First-principles data

- Sn3PoS8 (R-3m): r2SCAN+rVV10 VB1–VB2 splitting 0.40 eV
- orthorhombic UPr<sub>2</sub>Se<sub>5</sub> (Pnma): r2SCAN+rVV10 total moment (4f moments not included) 0.00 μB per formula unit
- monoclinic CSO<sub>3</sub>ClF<sub>3</sub> (P2<sub>1</sub>/c): r2SCAN+rVV10 energy above hull (E<sub>hull</sub>) 69 meV/atom, E<sub>coh</sub> per atom 4.02 eV/atom, density ρ 2.36 g/cm³
- hexagonal Sn<sub>3</sub>Rh<sub>6</sub>CaSi (P-6m2): r2SCAN CIELAB lightness L* 77, redness (a*) 1, CIELAB b* (+ yellow, − blue) 2, C*<sub>ab</sub> 2